According to optB88-vdW//r2SCAN+rVV10, Mo(CO)6 adsorbed on β-phase Si3N4 (0001) facet with areal densities [Si-H] = 6.0 nm⁻² and [NH] = 6.0 nm⁻² (A = 1.50 nm² per cell) (remark: not checked against measurements) has a molecular adsorption energy (negative if bound) of -0.57 eV. According to HSE06-D3(BJ)//r2SCAN+rVV10, RuO4 adsorbed on a full inhibitor layer of octylphosphonic acid (bound by OctPO3H2 + OH* → PC8H18O3* + H2O; 0.7 per nm²) on methylated a-SiO2 (SiOCH model) with 2.8 Si-CH3 and 1.4 OH per nm² (A = 1.45 nm² per cell) (remark: not checked against measurements; one patch of a glass that a learned potential made; the slab may have a lower form) has a molecular adsorption energy (negative if bound) of -0.49 eV. At the HSE06-D3(BJ)//r2SCAN+rVV10 level, RuO4 adsorbed on fluorine-functionalized amorphous HfO2 at a coverage of 6.7 F/nm² (A = 1.19 nm² per cell) (remark: not checked against measurements; one patch of a glass that a learned potential made; the slab has a lower form) shows a molecular adsorption energy (negative if bound) of -0.90 eV. According to r2SCAN+rVV10, HfCl4 adsorbed on a full inhibitor layer of ethanol (bound by EtOH → C2H5O* + ½ H2; 5.7 per nm²), less one molecule per cell, on bare Ru(0001) slab (A = 1.57 nm² per cell) (remark: not checked against measurements; the inhibitors move aside, over an unknown barrier) has a molecular adsorption energy (negative if bound) of -2.72 eV. According to optB88-vdW//r2SCAN+rVV10, H2 adsorbed on a full inhibitor layer of methanethiol (bound by MeSH → CH3S* + ½ H2; 6.1 per nm²) on bare Cu(111) slab (A = 1.48 nm² per cell) (remark: r2SCAN+rVV10 missed its lab check on layers' densities and losses) has a molecular adsorption energy (negative if bound) of -0.07 eV. At the rev-vdW-DF2//r2SCAN+rVV10 level, MoO2Cl2 adsorbed on a full inhibitor layer of benzenethiol (bound by PhSH + OH* → C6H5S* + H2O; 2.7 per nm²), less one molecule per cell, on amorphous Al2O3 surface with an OH density of 7.2 nm⁻² (A = 1.11 nm² per cell) (remark: not checked against measurements; one patch of a glass that a learned potential made; the slab has a lower form) shows a molecular adsorption energy (negative if bound) of -1.19 eV. According to rev-vdW-DF2//r2SCAN+rVV10, tetrakis(dimethylamido)hafnium adsorbed on a full inhibitor layer of trimethylamine (bound by NMe3 → C3H8N* + ½ H2; 3.4 per nm²), less one molecule per cell, on bare W(110) (1.48 nm² cell) (remark: not checked against measurements) has a molecular adsorption energy (negative if bound) of -0.73 eV. At the rev-vdW-DF2//r2SCAN+rVV10 level, MoOCl4 adsorbed on a full inhibitor layer of trimethoxy(propyl)silane (bound by Si(nPr)(OMe)3 → SiC5H13O2* + CH2O* + ½ H2; 2.0 per nm²) on bare Mo(110) slab (A = 1.54 nm² per cell) (remark: not checked against measurements) shows a molecular adsorption energy (negative if bound) of -3.48 eV. According to RPBE//r2SCAN+rVV10, Mo(CO)6 adsorbed on TiN(111), with a full layer of NH in the places of the next N (0.93 nm² cell) (remark: not checked against measurements) has a molecular adsorption energy (negative if bound) of 0.22 eV.